With r2SCAN meta-GGA, we obtain for a regular Si-O bond near the interface of SiO2 on Si0.75Ge0.25(001) strained to Si (0.8 Å into the amorphous SiO2 from interface 1, total charge 0, reaction: among the atoms of Si-O + HCl, a step that breaks Cl-H and forms Si-Cl and O-H) (remark: one path at one site in one model; a more direct path may be much lower; not checked against measurements) an energy of the transition state relative to the neutral site alone and HCl in the gas of 1.89 eV.